## bare Mo(110), tricarbonyl(trimethylenemethane)ruthenium adsorbed on a full inhibitor layer of acetylacetone (enol) (bound by Hacac → C5H7O2* + ½ H2; 3.3 per nm²), 1.54 nm² cell
rev-vdW-DF2//r2SCAN+rVV10 results
remark: not checked against measurements
molecular ΔE_ads (negative for binding): -0.45 eV

## amorphous HfO₂ film surface with an areal OH density of 6.7/nm², HfCl4 adsorbed on a full inhibitor layer of butanethiol (bound by BuSH + OH* → C4H9S* + H2O; 3.3 per nm²), supercell area of 1.19 nm²
ωB97M-V//r2SCAN+rVV10 results
remark: not checked against measurements; includes a rearrangement of the surface; one patch of a glass that a learned potential made
molecular ΔE_ads (negative for binding): -1.71 eV